According to r²SCAN+rVV10, a 2-atom W cluster on the clean TiSi$_{2}$ (C54) (001) surface (lowest-energy structure lying parallel to the surface) (remark: the thin slab distorts; the surface is metastable, as it has a lower form) has a shortest W-W distance within the cluster of 2.44 Å, a shortest distance to a surface Si atom of 2.36 Å, a net Bader charge on the cluster of -0.91 e, a net Hirshfeld spin moment on the cluster of 0.2 μB and an adhesion energy against the free cluster frozen in this shape (positive if bound) of 8.41 eV.